Calculated properties

gaseous SiCl2Br2⁻ (doublet, anion of: dibromodichlorosilane) was studied in ωB97X-D3(BJ), where its Si Hirshfeld charge equals 0.14 e, its Hirshfeld charge on each Cl atom equals -0.22 e, its Hirshfeld charge on each Br atom equals -0.34 e, its Hirshfeld Nα − Nβ for the Si atom equals 0.45, its spin population (Hirshfeld) of each chlorine atom equals 0.04 and its spin population (Hirshfeld) of each bromine atom equals 0.23. Within HSE06-D3(BJ)//r²SCAN+rVV10, the etch step (*Ge)2GeCl2 + HCl(g) → (*Ge)GeCl3 + *GeH (HCl breaking the Ge-Ge back bond; once the site has reacted with 1 Cl2) on Ge(100)-(2×1), with one Cl on each dimer atom (1.28 nm² cell) (remark: r2SCAN+rVV10 missed its lab check on barriers; a lower path may exist; includes the strain of a crowded layer) is found to have an activation barrier relative to the adsorbed state of 1.15 eV, a saddle-point energy relative to the separated reactants of 0.98 eV, a backward reaction barrier of 1.49 eV and an Ea,overall (largest rise from any state to a later one) of 1.15 eV. the reaction C₂H₄(a) → CH₂CH(a) + H(a) on RhSi(011) in the MnP structure with Si termination (axes b < a < c) was studied in harmonic transition-state theory on optB88-vdW//rev-vdW-DF2 (remark: the same calculation in rev-vdW-DF2 missed its lab check on barriers), where its log10 of the forward rate constant in s⁻¹ at 200 °C equals 3.5, its log10 of the forward rate constant in s⁻¹ at 300 °C equals 5.1, its log10 of the forward rate constant in s⁻¹ at 400 °C equals 6.3, its log10 of the backward rate constant in site⁻¹ s⁻¹ at 300 °C and unit coverages equals 6.0 and its log10 of the reactive sticking coefficient at 300 °C equals -2.9. An O atom (bonded to 1 In and 2 Ga; 3.58 Å from the defect) at an O vacancy (charge +2; the missing O was bonded to 1 In and 2 Zn; nearest metals In at 2.3 Å, Zn at 2.5 Å, Zn at 2.8 Å, Ga at 3.2 Å and Ga at 3.4 Å) in amorphous InGaZnO4 of low density (4.75 g/cm³) was studied in r2SCAN meta-GGA (remark: not checked against measurements; a learned potential made the glass; without the cell's charged background, about 0.2 eV higher per unit of positive charge; with the core hole its sign may differ), where its O 1s binding energy shift without final-state effects, relative to the O average in the defect-free film equals -0.20 eV and its O 1s binding energy shift in the initial-state approximation, relative to the same atom without the defect equals 0.16 eV. antipolar orthorhombic (Pbca) Hf₀.₅Zr₀.₅O₂ doped with 12.5 cat.% Yb, charge-compensated by oxygen vacancies on 3.12% of the O sites (fully relaxed, single Hf₁₄Zr₁₄Yb₄O₆₂ SQS) was studied in r2SCAN meta-GGA (remark: not checked against measurements), where its energy above the polar orthorhombic phase (Pca2_1) equals -1.1 meV per formula unit. SnH₂(SiH₃)(g) dissociating to SnH₂(g) and SiH₃(g) was studied in CCSD(T)//ωB97X-D3(BJ) (remark: not checked against measurements), where its bond dissociation energy at 0 K equals 1.70 eV. Within PBE0-D3(BJ)//ωB97X-D3(BJ), gaseous SiMe3(NC4H8) (name: trimethyl(pyrrolidino)silane) (remark: not checked against measurements) is found to have a vertical ionization potential of 7.75 eV and an adiabatic ionization potential of 7.07 eV. vapor-phase SiH₂Cl₂ addition to MoOF₄ producing Mo(SiH₂ClO)ClF₄ was studied in ωB97M-V//ωB97X-D3(BJ) (remark: not checked against measurements), where its enthalpy of activation at 298 K (singlet pathway, from separated reactants) equals 117.2 kJ mol⁻¹. the formation of the CO⁺/FeF⁻ ion pair in electron collisions with free FeF(CO) molecules was studied in CCSD(T)//ωB97X-D3(BJ) (remark: not checked against measurements), where its thermochemical threshold at 0 K equals 13.78 eV. Within r²SCAN+rVV10, the reaction Ge2H6(g) → GeH3* + GeH3* (dissociative adsorption) at the two atoms of one dimer (bare Si and bare Si) on otherwise H-covered Si(001)-2×1, with one C atom in the nearest like top site that isn't bonded to the site (2.36 nm² cell) (remark: not checked against measurements) is found to have an energy of adsorption before reaction, with negative values for bound states of -0.47 eV and a reaction energy at the most stable site found, from separated reactants to product of -2.66 eV. The recoil ejection of SiCl3 from the surface of H/Si₀.₅Ge₀.₅(100)-(2×1) (1 H per dimer atom) + HCl (2.4 nm⁻²) (3.928 eV of recoil energy imparted along the outward normal to the entire SiCl₃ moiety, attached via 1 Si–Ge bond with its Si lying 1.08 Å beneath the topmost atom, 1.22 nm² simulation cell, 0 K, single run) was studied in r²SCAN molecular dynamics, where its maximum atomic displacement in the slab as the SiCl₃ clears the surface equals 0.38 angstrom. removal of one neutral bromine atom from gaseous RhOBr₂⁻ to leave RhOBr⁻ was studied in ωB97M-V//ωB97X-D3(BJ) (remark: not checked against measurements; unsure, as CCSD(T) disagrees), where its dissociation energy at 0 K equals 2.72 eV. A Cl atom (bonded to Si, and to Ti of the surface; one of 2 alike) of intact adsorbed SiHCl3 on clean (001) face of TiSi₂ in the C54 structure (surface coverage 0.64 nm⁻²) was studied in r²SCAN+rVV10 (remark: the thin slab distorts; the surface is metastable, as it has a lower form; at best metastable, as a reacted form is lower), where its bond length d(Cl-Si) equals 2.07 angstrom, its d(Cl–Ti_surf) equals 2.77 angstrom and its vertical distance above the highest heavy atom of the adsorbate-free surface equals 2.7 angstrom. Within optB88-vdW//r²SCAN+rVV10, dichlorobis(cyclopentadienyl)hafnium adsorbed on a full inhibitor layer of acetic acid (bound by AcOH + NH2* → C2H3O2* + NH3; 4.3 per nm²) on amorphous Si3N4 with 4.3 NH2 and 4.3 NH per nm² (1.16 nm² cell) (remark: not checked against measurements; one patch of a glass that a learned potential made; the slab has a lower form) is found to have a molecular ΔE_ads (negative for binding) of -1.12 eV. Within r²SCAN-D4/SMD//B3LYP-D4, the aqueous cleavage of the Zn-O bond of Zn(OH)(H2O)2-OSn(OH)3 (a cluster model of an oxide of In, Ga, Zn or Sn, such as IGZO or ITO) by oxalic acid (microsolvated by 3 extra waters, 1 mol/L etchant, metal binds the entering ligand first) (remark: this method missed its lab check; the vibrations don't confirm a saddle; includes the metal's uptake of water; the metal may hold too few waters; forms with a further bridge, which can be much lower, were left out) is found to have a Gibbs free energy change ΔG on going from the separated reactants to the second TS (Zn–O bond formation) at 25 °C of -103.1 kJ mol⁻¹. Within LC-ωPBE, a dangling bond on a Si atom bound to one O and two other Si atoms in the vicinity of the interface of HfO₂-capped nitrided SiO₂ on Si(001) (0.4 Å into the Si from interface 1, the upper (001) face of Si against SiO2, total charge 0, reaction: Si• + H2 → Si-H + H) (remark: one path at one site in one model; the released atom ends up bonded, not free; the same calculation in HSE06 missed its lab check) is found to have an initial-state energy, EIS, with the lone neutral dangling bond and H₂ in the gas phase as the energy zero of 0.10 eV, a saddle-point energy relative to the neutral dangling bond and H₂ at infinite separation of 0.92 eV and a reaction energy from isolated reactants to isolated products of 0.78 eV. Ta_Al in IrAl(110) (Al/Ir-terminated, site depth 2.2 Å) was studied in rev-vdW-DF2, where its height of Ta relative to the top atomic plane of the clean surface equals -2.12 angstrom, its Ta offset from the lattice site equals 0.13 angstrom, its shortest d(Ta–Ir) equals 2.53 angstrom, its shortest d(Ta–Al) equals 2.98 angstrom, its Ta Bader charge equals 1.54 e and its maximum host-atom displacement equals 0.15 angstrom. Within B3LYP-D4/C-PCM, the second transition state in the aqueous cleavage of the Ge-Ge bond of GeH(SiH3)2-GeH3 (a cluster model of SiGe) by F⁻ (3 further explicit waters, etchant at 1 mol/L, direct path with no adduct; at this point: H transfer) is found to have a Ge(central)–Ge(leaving) bond length of 4.273 angstrom and a magnitude of the imaginary vibrational frequency of 1358 cm⁻¹. An O atom (bonded to 2 In and 1 Zn at 1.91 to 2.22 Å) in amorphous oxide with a metal composition of In:Ga:Zn = 2:1:2 (pristine, quenched model 1) was studied in HSE06 on r²SCAN geometries (remark: such values missed their lab check; a learned potential made the glass), where its C_Q (e²qQ/h) of ¹⁷O equals 3.34 MHz. Within scalar-relativistic r²SCAN, an isolated pair of neutral Ir and Pt atoms (lowest electronic state found, positive if the Pt end is positive) is found to have a permanent dipole moment (PDM) at R = 1 Å of -0.65 D, a permanent dipole moment (PDM) at R = 1.1 Å of -0.57 D, a permanent dipole moment (PDM) at R = 1.2 Å of 0.25 D, a permanent dipole moment (PDM) at R = 1.3 Å of -0.46 D, a permanent dipole moment (PDM) at R = 1.4 Å of -0.29 D and a permanent dipole moment (PDM) at R = 1.5 Å of 0.23 D. V on Cu's site in Cu [Fm-3m] was studied in RPBE, where its μ_V of the defect atom (local, > 0 if aligned with the cell moment) equals 1.95 μB. Within HSE06 ΔSCF on r²SCAN geometries, the complex formed by substitutional S on the O site and substitutional N on the O site in α-quartz SiO₂ [#154] (charge -1, atom: N with 2 Si at 1.61 to 1.63 Å, part of the defect) (remark: such values missed their lab check) is found to have a N 1s core-level shift with respect to N_O in the -1 charge state of 0.19 eV. Within HSE06 hybrid DFT, the complex formed by interstitial H and a substitutional Sb atom in diamond cubic Si [#227] (lowest-energy configuration for each charge state) (remark: the pair may not be bound) is found to have a defect level E(+2/0) − Ev, hydrostatic strain with ΔV/V₀ = -1.5% of 0.008 eV, a defect level E(+2/0) − Ev, hydrostatic strain with ΔV/V₀ = +1.5% of 0.079 eV and a Fermi level above EV at which the stable charge state changes between +2 and 0, for the lowest-energy defect orientation at +1% strain under uniaxial stress along [110] of 0.024 eV. the N dopant at the O site of amorphous In-Zn-O with cation ratio In:Zn = 1:3 was studied in HISS (remark: a learned potential made the glass; not checked against measurements, and a related check on crystals missed), where its σ of ε(+1/-1) over sites equals 0.33 eV and its standard deviation of ε(+1/-1) − E_VBM across sites equals 0.33 eV. Within RPBE//r²SCAN+rVV10, the reaction AsH3(g) → AsH2* + H* (dissociative adsorption) at the two atoms of one dimer (bare Si and bare Si) on clean Si(001)-(2×1) surface with a nearby Sn atom in the nearest equivalent top site without a bond to the reaction site (2.36 nm² surface cell) (remark: r2SCAN+rVV10 missed its lab check on barriers; the adsorbed state is at another site) is found to have an activation barrier relative to the adsorbed state of 0.59 eV. The reaction [C4H7O]* + Ru(tmm)(CO)3 → [C4H7O]Ru(tmm)(CO)2* + CO (Ru(tmm)(CO)3 = tricarbonyl(trimethylenemethane)ruthenium) at a full inhibitor layer of butanal (bound by butanal → C4H7O* + ½ H2; 4.0 per nm²), less one molecule per cell, on clean (110) surface of tungsten (10 Pa gas pressure, 1.48 nm² cell) was studied in transition-state theory on optB88-vdW//r²SCAN+rVV10 (remark: not checked against measurements; from a constrained structure, not a true saddle; with estimated vibrations), where its log10 of the first-order rate constant for reaction of the adsorbed species, in s⁻¹, at 250 °C equals 3.9. the gas-phase reaction SiI3OC(CH3)(CHC(CH3)(O)) → SiIOC(CH3)(CHC(CH3)(O)) + I2 was studied in PBE0-D3(BJ) (remark: not checked against measurements), where its 298 K enthalpy of reaction equals 193.6 kJ mol⁻¹ and its reaction entropy ΔS at T = 298 K and p = 1 bar equals 159 J/(mol K). Within RPBE, regular Zn-O bonding site near the all-amorphous interface of SiO₂ on InGaZnO₄ (0.6 Å into the amorphous SiO2 from interface 1, total charge 0, reaction: Zn-O + HF → Zn-F + H-O) (remark: one path at one site in one model; no saddle lies above both ends; not checked against measurements) is found to have a TS energy referenced to the separated reactants, neutral site and gas-phase HF of 1.70 eV. V(Co) migration in hcp Co [#194] (path: a nearest-neighbour hop in the basal plane) was studied in DFT (PBEsol) (remark: the same calculation in RPBE missed its lab check), where its volume of migration, defined as +∂Em/∂p equals 1.4 Å3, its rate of change of the diffusion barrier with equibiaxial tensile strain in the (001) plane equals -28 meV/%, its lowest (signed) strain coefficient of the migration energy among orientations, under uniaxial tension along [100] equals -37 meV/% and its highest change in migration barrier per unit tensile strain over all orientations, uniaxial stress along [100] equals 50 meV/%. the CoAl(110) slab with one Cu atom substituted at the Co site 4.1 Å below its Al/Co-terminated surface was studied in rev-vdW-DF2, where its height of Cu relative to the top atomic plane of the clean surface equals -4.11 angstrom, its Cu offset from the lattice site equals 0.02 angstrom, its shortest d(Cu–Al) equals 2.49 angstrom, its shortest d(Cu–Co) equals 2.82 angstrom, its Cu Bader charge equals -1.23 e and its maximum host-atom displacement equals 0.07 angstrom. Within r²SCAN+rVV10//rev-vdW-DF2, scission of chemisorbed SiH₃Cl into adsorbed SiH₃ and adsorbed Cl on CsCl-type RuSi(110) with Ru/Si termination (remark: not checked against measurements) is found to have a reaction energy with each species adsorbed separately of 0.43 eV. Within r²SCAN-D4//PBE0-D3(BJ), the gas-phase reaction Mo(O)HBr3 → MoOBr2 + HBr (remark: not checked against measurements) is found to have a molar enthalpy of reaction, Δ_rH_m, at 298 K of 100.0 kJ mol⁻¹.